Simulation summary

Q: What does a mean-field microkinetic model on r2SCAN+rVV10//rev-vdW-DF2 (worse than guessing on published processes) give for CoSi$_2$ thermal ALD with alternating Co(CO)$_3$(NO) and SiH$_3$N(CH$_3$)$_2$ pulses, Co(CO)$_3$(NO) first, on Si-terminated CoSi$_2$(111) (doses: 10 Pa for 2 s then 100 Pa for 10 s, with 5 s purges) (remark: this model missed its lab check; the model has no sink for the precursor's carbon, so any that stays limits growth; saturation is unsure, as dense layers rebuild the surface; no growth of CoSi2, with solid Si3N4 favoured; that may be false, as this functional puts deposition too far uphill; not yet steady)?
A: The net Co GPC at 200 °C is 0.00 atoms/nm², the net Si GPC at 200 °C is 0.00 atoms/nm², the net Co GPC at 400 °C is 0.00 atoms/nm² and the net Si GPC at 400 °C is 0.00 atoms/nm².

Task: estimate the a mean-field microkinetic model on rev-vdW-DF2 (worse than guessing on published processes) result for the thermal ALD process for CoSi with Co(CO)$_3$(NO) as the first precursor and SiH$_3$N(CH$_3$)$_2$ as the second reactant on Co- and Si-co-terminated CoSi(100) (doses: 10 Pa for 2 s then 100 Pa for 10 s, with 5 s purges) (remark: this model missed its lab check; growth from the precursor alone may be false; the model has no sink for the precursor's carbon, so any that stays limits growth; saturation is unsure, as dense layers rebuild the surface; self-limited growth, off the film's composition, with solid SiO2 favoured; the precursor alone deposits more if its residues can form a compound; may be a numerical spike).
Answer: net Co GPC at 200 °C 0.68 atoms/nm² and net Si GPC at 200 °C 1.4 atoms/nm²